## IrSn (P-3m1, #164), point defect Si_Sn, site fraction 1/18
DFT-HSE06 results
DOS within ~0.4 eV of EF: 0.294 states/eV per atom

## RbNbOBr4 (C2)
HSE06+D3(BJ) results
computed maximum gap around the Fermi energy: 2.883 eV
computed HOMO-LUMO energy gap ΔEHL: 2.883 eV

## CaMgAg5 (I-4m2, #119), point defect Au_Mg, site fraction 1/4
DFT-PBEsol results
DOS within ~0.4 eV of EF: 0.356 states/eV per atom

## ZrAsS (C2/m, #12), point defect V_Zr^{0}, supercell of 30 atoms
DFT-PBEsol results
DOS within ~0.4 eV of EF: 0.295 states/eV per atom

## Ru2Al3 (I4/mmm, #139), point defect Au_Al (next to 6 Al and 8 Ru), site fraction 1/15
SevenNet-0 (machine-learned potential) results
substitution energy: 2.21 eV

## (11-20)-oriented AgZn2Ga surface (R3m, #160), 4.4 Å thick film
PET-MAD-S 1.6 (machine-learned potential) results
surface energy γ: 0.79 J/m^2

## (11-20)-oriented SnGe4S2Se3 surface (R3m, #160), 7.8 Å thick film
r2SCAN-L results
remark: doubtful: the cells may differ in a second way, such as a distortion that only some of them made, so their differences needn't come from the stated change
computed Eg: 0.97 eV

## alpha-triphosphorus pentanitride (C2/c, #15), point defect As_N (site 2 of 3), site fraction 1/20
rMS-RPBEl results
remark: doubtful: it includes the strain energy of another functional's geometry
substitution energy: 3.50 eV

## (101)-oriented lanthanum oxybromide surface (P4/nmm, #129), 14.3 Å thick film
HSEsol results
ionization energy: 5.05 eV

## (11-20)-oriented CsGaBiH surface (P3m1, #156), 13.6 Å thick film
DFT-HSE06 results
computed Eg: 1.57 eV

## Hf4FeSi (P4/mcc), (110) surface, 9.0 Å film
HSE12s results
workfunction: 3.29 eV

## copper aluminium diselenide (R3m, #160), point defect Cd_Al, site fraction 1/7
r2SCAN+SOC results
DOS within ~0.4 eV of EF: 0.158 states/eV per atom

## Ba2CuN2 (I4/mmm, #139), point defect O_i^{0}, supercell of 25 atoms
HISS results
DOS within ~0.4 eV of EF: 0.401 states/eV per atom

## Sr2CdO3 (P-3m1), (11-20) surface, 10.6 Å film
MS-B86bl results
remark: doubtful: it includes the strain energy of another functional's geometry
surface energy γ: 0.91 J/m^2

## Hf3Zr2S6Se4 (P3m1, #156), point defect V_Hf^{0} (next to 6 Se), pure-element reservoirs, 45-atom supercell
SCAN+rVV10 results
remark: doubtful: it includes the strain energy of another functional's geometry
E_f: 7.70 eV

## CdHg4ZnS6 (Cm, #8)
DFT-r2SCAN results
computed maximum gap around the Fermi energy: 0.420 eV
computed HOMO-LUMO energy gap ΔEHL: 0.420 eV